Simulation summary

Compound	Symmetry	Method	Formation energy [eV per atom]
BiNa$_{2}$	Immm	r²SCAN	-0.46
MgSHCl	P6$_{3}$mc	r2SCAN+rVV10	-1.29
Ta$_{8}$TlCs$_{15}$I$_{48}$	Cm	r2SCAN+rVV10	-1.10
Cr7RhN16	P-6m2	r²SCAN	-0.17